Compound & Case & Functional & Remark & O 1s BE shift vs. mean O BE of the defect-free film [eV] \\
\hline
amorphous indium gallium zinc oxide with an atomic ratio of In:Ga:Zn = 1:3:6 & O atom (neighbours Zn at 1.88 Å (which has 4 O), Zn at 1.94 Å (3 O), In at 2.11 Å (5 O), Zn at 2.41 Å (5 O); 3.21 Å from the defect) at an O vacancy (charge 0; the missing O was bonded to 1 Ga and 3 Zn; nearest metals Zn at 1.5 Å, Zn at 1.6 Å, Zn at 1.9 Å, Ga at 2.6 Å and Zn at 3.1 Å) & HSE06 ΔSCF on r2SCAN geometries & not checked against measurements; a learned potential made the glass; includes a lasting rearrangement of the glass & -0.60 \\